Q: What does LAK on r2SCAN geometries give for an O atom (bonded to 1 Ga and 3 Zn; 2.74 Å from the defect) at an O vacancy holding two H (charge +2; as one H on metal and a hydroxyl; the missing O was bonded to 2 Ga and 1 Zn; nearest metals Ga at 1.7 Å, Zn at 2.0 Å, Ga at 2.9 Å, Zn at 3.0 Å and Ga at 3.3 Å) in amorphous Ga-Zn mixed oxide with a molar Ga-to-Zn ratio of 1:5 (remark: such values missed their lab check; a learned potential made the glass)?
A: The quadrupole coupling C_Q of ¹⁷O is 2.28 MHz.

Task: estimate the HSE06 on r2SCAN geometries result for an O atom (bonded to 3 In and 1 Zn; 3.48 Å from the defect) at interstitial H (charge +1; as a hydroxyl; nearest metals Zn at 2.6 Å, In at 2.6 Å, Ga at 2.6 Å, In at 2.7 Å and Zn at 2.8 Å) in amorphous InGaZnO4 (remark: such values missed their lab check; a learned potential made the glass; includes a lasting rearrangement of the glass).
Answer: quadrupole coupling C_Q of ¹⁷O 4.94 MHz

Q: What does LAK on r2SCAN geometries give for an O atom (bonded to 1 Ga and 3 Zn; 2.86 Å from the defect) at an O vacancy holding one H (charge +1; as H on metal; the missing O was bonded to 1 Ga and 2 Zn; nearest metals Zn at 2.0 Å, Ga at 2.1 Å, Zn at 2.3 Å, Ga at 2.9 Å and Ga at 3.2 Å) in amorphous Ga-Zn mixed oxide with a molar Ga-to-Zn ratio of 1:1 (remark: such values missed their lab check; a learned potential made the glass)?
A: The quadrupole coupling C_Q of ¹⁷O is 3.50 MHz.

Q: What does LAK on r2SCAN geometries give for an O atom (bonded to 1 In and 2 Ga; 2.92 Å from the defect) at an O vacancy (charge +2; the missing O was bonded to 2 In and 2 Ga; nearest metals Ga at 2.3 Å, In at 2.4 Å, Ga at 2.4 Å, In at 2.4 Å and Ga at 3.3 Å) in amorphous In-Ga mixed oxide with a molar In-to-Ga ratio of 1:2 (remark: such values missed their lab check; a learned potential made the glass)?
A: The quadrupole coupling C_Q of ¹⁷O is 4.98 MHz.

Q: What does LAK on r2SCAN geometries give for an O atom (bonded to 3 In; 3.48 Å from the defect) at an O vacancy with one H 2.4 Å away (charge -1; as H on metal; the missing O was bonded to 1 In, 1 Ga and 2 Zn; the metals nearest to the vacant site are In at 1.7 Å, In at 1.9 Å, Ga at 2.5 Å, In at 2.5 Å and In at 3.4 Å) in amorphous InGaZnO_x (In/Ga/Zn molar ratio 3/2/1) (remark: such values missed their lab check; a learned potential made the glass; it may ionize in a larger cell; metals trap two of the electrons, and in HSE06 such forms are almost never as stable as charge +1)?
A: The quadrupole coupling C_Q of ¹⁷O is 3.57 MHz.

Task: estimate the HSE06 on r2SCAN geometries result for an O atom (bonded to 4 Zn; 2.86 Å from the defect) at an O vacancy (charge 0; the missing O was bonded to 2 In and 2 Zn; nearest metals Zn at 1.7 Å, In at 1.9 Å, In at 2.3 Å, Zn at 2.3 Å and Zn at 2.9 Å) in amorphous In-Zn mixed oxide with a molar In-to-Zn ratio of 1:5 (remark: such values missed their lab check; a learned potential made the glass; it may ionize in a larger cell; the sign means little, as η is near 1).
Answer: quadrupole coupling C_Q of ¹⁷O -2.11 MHz

Task: estimate the HSE06 on r2SCAN geometries result for an O atom (bonded to 4 In; 2.96 Å from the defect) at interstitial H (charge -1; as H on metal; nearest metals In at 1.9 Å, In at 2.0 Å, In at 2.9 Å, In at 3.1 Å and In at 3.3 Å) in amorphous In-Zn mixed oxide with a molar In-to-Zn ratio of 5:1 (remark: such values missed their lab check; a learned potential made the glass; usually not the lowest form at this charge; includes a lasting rearrangement of the glass; the sign means little, as η is near 1).
Answer: quadrupole coupling C_Q of ¹⁷O 1.53 MHz

Task: estimate the HSE06 on r2SCAN geometries result for an O atom (bonded to 3 Ga and 1 Zn; 3.76 Å from the defect) at interstitial H (charge -1; as H on metal; nearest metals Zn at 1.8 Å, In at 1.9 Å, Ga at 2.9 Å, Zn at 2.9 Å and In at 3.1 Å) in amorphous InGaZnO_x (In/Ga/Zn molar ratio 1/4/1) (remark: such values missed their lab check; a learned potential made the glass; usually not the lowest form at this charge).
Answer: quadrupole coupling C_Q of ¹⁷O 2.53 MHz

Q: What does r²SCAN give for an O atom (bonded to 3 In and 1 Zn; 3.88 Å from the defect) at interstitial H (charge +1; as a hydroxyl; nearest metals Zn at 2.4 Å, In at 2.5 Å, In at 2.6 Å, In at 2.7 Å and In at 3.0 Å) in amorphous InGaZnO_x (In/Ga/Zn molar ratio 5/1/6) (remark: such values missed their lab check; a learned potential made the glass; the structure isn't a minimum in HSE06)?
A: The quadrupole coupling C_Q of ¹⁷O is -2.09 MHz and the field-gradient asymmetry η is 0.16.

Task: estimate the LAK on r2SCAN geometries result for an O atom (bonded to 1 In and 2 Ga; to 1 In, 2 Ga and 1 Zn without the defect; 3.48 Å from the defect) at interstitial H (charge -1; as a hydroxyl; nearest metals Zn at 2.2 Å, Ga at 2.2 Å, In at 2.7 Å, Zn at 2.8 Å and Ga at 3.1 Å) in amorphous InGaZnO_x (In/Ga/Zn molar ratio 1/2/1) (remark: such values missed their lab check; a learned potential made the glass; metals trap two of the electrons, and in HSE06 such forms are almost never as stable as charge +1).
Answer: quadrupole coupling C_Q of ¹⁷O 5.22 MHz

Task: estimate the HSE06 on r2SCAN geometries result for an O atom (neighbours In at 2.14 Å (which has 5 O), In at 2.19 Å (5 O), In at 2.31 Å (4 O), In at 2.54 Å (6 O); 2.1 Å from the defect) at an O vacancy (charge 0; the missing O was bonded to 3 In; nearest metals In at 1.9 Å, In at 2.0 Å, In at 2.5 Å, Zn at 3.0 Å and Zn at 3.1 Å) in amorphous In-Zn mixed oxide with a molar In-to-Zn ratio of 2:1 (remark: such values missed their lab check; a learned potential made the glass).
Answer: quadrupole coupling C_Q of ¹⁷O 3.26 MHz and field-gradient asymmetry η 0.32

Q: What does HSE06 on r2SCAN geometries give for an O atom (bonded to 2 In and 2 Zn; to 2 In and 3 Zn without the defect; 2.59 Å from the defect) at an O vacancy (charge +2; the missing O was bonded to 1 In and 3 Zn; nearest metals Zn at 2.1 Å, Zn at 2.3 Å, In at 2.6 Å, Zn at 2.9 Å and Zn at 2.9 Å) in amorphous In-Zn mixed oxide with a molar In-to-Zn ratio of 1:2 (remark: such values missed their lab check; a learned potential made the glass)?
A: The quadrupole coupling C_Q of ¹⁷O is -3.20 MHz.

Q: What does HSE06 on r2SCAN geometries give for an O atom (bonded to 1 Ga and 2 Zn at 1.82 to 1.93 Å) in amorphous Ga-Zn oxide (Ga:Zn = 2:1) (defect-free, quenched sample 7) (remark: such values missed their lab check; a learned potential made the glass)?
A: The quadrupole coupling C_Q of ¹⁷O is 3.30 MHz.

Q: What does HSE06 on r2SCAN geometries give for an O atom (bonded to 2 Ga and 1 Zn; to 3 Ga and 1 Zn without the defect; 3.11 Å from the defect) at an O vacancy holding one H (charge +1; as H on metal; the missing O was bonded to 3 Ga; nearest metals Ga at 1.8 Å, Ga at 2.3 Å, Ga at 3.1 Å, Zn at 3.1 Å and Ga at 3.5 Å) in amorphous Ga-Zn mixed oxide with a molar Ga-to-Zn ratio of 5:1 (remark: such values missed their lab check; a learned potential made the glass)?
A: The quadrupole coupling C_Q of ¹⁷O is 6.17 MHz.

Q: What does HSE06 on r2SCAN geometries give for an O atom (bonded to 1 In, 1 Ga and 1 Zn; 3.58 Å from the defect) at an O vacancy (charge 0; the missing O was bonded to 4 In; nearest metals In at 1.9 Å, In at 2.3 Å, In at 2.6 Å, In at 2.6 Å and In at 2.8 Å) in amorphous InGaZnO_x (In/Ga/Zn molar ratio 3/1/1) (remark: such values missed their lab check; a learned potential made the glass; it may ionize in a larger cell)?
A: The quadrupole coupling C_Q of ¹⁷O is 4.72 MHz.

Q: What does HSE06 on r2SCAN geometries give for an O atom (neighbours Ga at 1.84 Å (which has 4 O), Ga at 1.96 Å (4 O), Ga at 2.08 Å (6 O); 2.44 Å from the defect) at interstitial H (charge -1; as H on metal; nearest metals Ga at 1.6 Å, Ga at 1.9 Å, Ga at 2.9 Å, Ga at 3.0 Å and Ga at 3.4 Å) in amorphous Ga2O3 (remark: such values missed their lab check; a learned potential made the glass; usually not the lowest form at this charge; includes a lasting rearrangement of the glass; the sign means little, as η is near 1)?
A: The quadrupole coupling C_Q of ¹⁷O is 4.32 MHz and the field-gradient asymmetry η is 0.88.